DFT results

Within HSE, the complex formed by Ta incorporated on the Hf sublattice and Sn incorporated on the Hf sublattice (TaHf–SnHf) in m-HfO2 (charge state 0, total spin 1/2, approximate point group C1) (remark: this charge is never the stable one) is found to have a total spin population on the Hf atoms of 0.06 electrons, a total spin population on the O atoms of 0.47 electrons, a total spin population on the Sn atoms of 0.38 electrons and a total spin population on the Ta atoms of 0.09 electrons.